| Crystal | Case | Functional | Remark | Core-level Al 2p3/2 binding energy (from the vacuum level of the adsorbate-free surface, calibrated to one measured line) [eV] |
|---|---|---|---|---|
| clean (0001)-oriented α-Al$_2$O$_3$ surface | surface Al atom (bonded to 3 O, and to Cl of the adsorbate; 0.5 Å above the adsorbate-free surface's top heavy atom) beside the adsorbed product of the step HfCl4 → HfCl3* + Cl*, areal coverage of 0.73 per square nanometer | PBEsol ΔSCF on r2SCAN+rVV10 geometries | its lab check passed, but had no case like this; its calibration, in a metal, may not carry over; the product may have lower forms | 77.71 |